DFT results

PBEsol on HSE06 geometries run on c-In2O3, vacancy on the In sublattice, charge -2, spin 1/2, on the In site with 6 O at a mean 2.19 Å, about C1 symmetry, nucleus: In with 6 O at 2.11 to 2.24 Å, 2.23 Å from the atom with the most spin (remark: this charge is never the stable one) finished: quadrupole coupling eQVzz/h of ¹¹⁵In = 126 MHz, net spin on the atom (in its Voronoi cell) = -0.004 electrons
PBEsol on HSE06 geometries run on InGaZnO4 (P2/m), vacancy on the Zn sublattice, Ga and Zn ordered in rows, charge +1, spin 1/2, about C1 symmetry, nucleus: In with 6 O at 2.15 to 2.25 Å, 3.97 Å from the atom with the most spin (remark: the state is in doubt) finished: quadrupole coupling eQVzz/h of ¹¹⁵In = 165 MHz, net spin on the atom (in its Voronoi cell) = 0.000 electrons